Computed values

- Al2Ga3Ca3 (Cmcm, #63): DFT-r2SCAN elastic constant (C11) 100 GPa, elastic constant (C12) 40.8 GPa, elastic constant (C13) 21.3 GPa, elastic constant (C22) 88.0 GPa, elastic constant (C23) 29.9 GPa, elastic constant (C33) 101 GPa
- PdRhNb6 (Pm-3, #200): DFT-r2SCAN nearest neighbours (Nb–Nb) 2.56 Å, nearest neighbours (Nb–Rh) 2.88 Å, nearest neighbours (Nb–Pd) 2.89 Å
- SrLaCuGe3 (Fmmm): DFT-r2SCAN mean Bader basin volume (Sr) 19.1 Å³, mean Bader basin volume (La) 24.0 Å³, mean Bader basin volume (Cu) 19.3 Å³, mean Bader basin volume (Ge) 25.4 Å³
- Rh2FeTi (P4/mmm, #123): DFT-r2SCAN nearest neighbours (Fe–Rh) 2.63 Å, nearest neighbours (Ti–Rh) 2.63 Å